r2SCAN+U gives Ac₂NiRhO₆ (P2₁/c) a largest spin moment within a sphere of 1.65 μB and a best other order less best altermagnet of -15 meV per magnetic atom.

r2SCAN+rVV10 predicts that Rb3AuCl2 (I4/mmm) has an electron density of states mass of 2.1 m_e, an effective density of conduction states at 300 K of 7.4e+19 per cm³, a distance to the next conduction band of 1.03 eV, a hole mass of 1.1 m_e, a hole density of states mass of 4.2 m_e and an effective density of valence states at 300 K of 2.1e+20 per cm³.

r2SCAN meta-GGA gives CaRuRhB₂ (I4̄m2) a formation energy of -0.54 eV/atom.

HSE06 hybrid DFT predicts that Ag₃AuF₁₂ (P1̄) has a sizes of the largest moments within atomic spheres (Ag) of 0.57 μB.

r2SCAN+rVV10 gives MgIn₂Se₄ (I4̄2m) an electron mass (in the ab plane) of 0.16 m_e and an electron mass (along c) of 0.20 m_e.

r2SCAN+rVV10 gives Rb₂AgNbTe₄ (Fddd) a calculated least direct gap with spin-orbit coupling of 1.42 eV.

r2SCAN meta-GGA predicts that YScNi2B2C2 (P4mm) has an electrons per atom (filled shells, Y 4d) of 2.0, an electrons per atom (filled shells, Sc 3d) of 1.6, a band centre from the Fermi level (filled shells, Sc 3d) of -2.73 eV, an electrons per atom (filled shells, Ni 3d) of 8.8, a band centre from the Fermi level (filled shells, Ni 3d) of -2.44 eV and an electrons per atom (filled shells, B 2p) of 2.6.

HSE06 hybrid DFT predicts that Na₂PbMnCl₆ (R3) has a calculated band gap of 4.80 eV.

r2SCAN+rVV10 predicts that Au₃Sn₂Bi₃ (Cmcm) has an electrons per atom (filled shells, Au 5d) of 9.6, a band centre from the Fermi level (filled shells, Au 5d) of -4.90 eV, an electrons per atom (filled shells, Sn 5s) of 1.7, a band centre from the Fermi level (filled shells, Sn 5s) of -6.99 eV, an electrons per atom (filled shells, Sn 5p) of 2.5 and a band centre from the Fermi level (filled shells, Sn 5p) of -3.54 eV.

r2SCAN+rVV10 predicts that La₂SbSe₅ (Pbam) has a field gradient Vzz (La) of 4.79 ×10²¹ V/m², a field gradient's asymmetry (La) of 0.84, a quadrupole coupling size (La) of 23.8 MHz, a highest NQR line (La) of 4.72 MHz, a field gradient Vzz (Sb) of -2.21 ×10²¹ V/m² and a field gradient's asymmetry (Sb) of 0.63.

r2SCAN meta-GGA gives Rh₂AgB (R3̄m) a reflectance (450 nm) of 50 %, a reflectance (550 nm) of 53 %, a reflectance (633 nm) of 57 % and a reflectance (650 nm) of 59 %.

HSE06 hybrid DFT gives C15H10ClFO2S (P-1) a calculated band gap of 3.36 eV.

r2SCAN meta-GGA predicts that Ba₃BP₃O₁₂ (Ibca) has a shear modulus of 28.6 GPa, a Young's modulus of 75.0 GPa, a Poisson ratio of 0.31, a density of 4.15 g/cm³, a hydrostatic bulk modulus of 65.5 GPa and a universal anisotropy index of 0.75. As measured, it has a density of 4.208 g/cm³ (orthorhombic).

r2SCAN meta-GGA gives LaRh6As4 (P-6m2) a bulk modulus of 187 GPa.

r2SCAN meta-GGA predicts that YMg2ZnSn2 (Pmc21) has an absorption of a small sphere in water (400 to 700 nm) of 10 μm²/μm³ and an absorption of a small sphere in water (700 to 1350 nm) of 4.0 μm²/μm³.

r2SCAN+rVV10 shifted to the HSE06 gap predicts that Tl₃GdS₃ (P2₁/m) has a calculated onset above band gap of 0.74 eV, an onset of direct absorption at 10 per μm of 2.69 eV, a direct absorption at 589 nm of 0.00 per μm and an efficiency of an ideal solar cell 0.5 μm thick by direct absorption of 10.3 %.

r2SCAN meta-GGA predicts that Zr₂BeAs (P2₁/m) has a quadrupole coupling size (As) of 18.6 MHz and a highest NQR line (As) of 9.35 MHz.

GW (G0W0 from r2SCAN) gives ZnMnF₆ (R3̄) a calculated band gap of 5.48 eV.

r2SCAN meta-GGA predicts that PtAg₃Au₄ (I4/mmm) has a permittivity at 633 nm (ε1) of -9.9 and a permittivity at 633 nm (ε2) of 11.

r2SCAN meta-GGA predicts that CaLaNi2In4 (Amm2) (remark: metallic, and in good metals electrons carry most of the heat) has a bulk over shear modulus of 2.19, a longitudinal sound speed of 3.91 km/s, a transverse sound speed of 2.08 km/s, a mean sound speed of 2.33 km/s, a Debye temperature of 247 K and a minimum lattice thermal conductivity of 0.57 W/(m K).

r2SCAN+rVV10 predicts that Sr2InSnN (P21/m) has a formation energy of -0.68 eV/atom.

r2SCAN meta-GGA predicts that Sr7Ir4O15 (P21) has an electron mass (along c) of 0.93 m_e, an electron mass (along b) of 1.8 m_e and an electron mass (normal to the bc plane) of 9.6 m_e.

r2SCAN meta-GGA gives BaNiPtIn₂ (P4/nmm) an absorption of a small sphere in water (400 to 700 nm) of 27 μm²/μm³ and an absorption of a small sphere in water (700 to 1350 nm) of 5.6 μm²/μm³.

r2SCAN meta-GGA gives La2AuGe2 (C2/m) a formation energy of -0.92 eV/atom.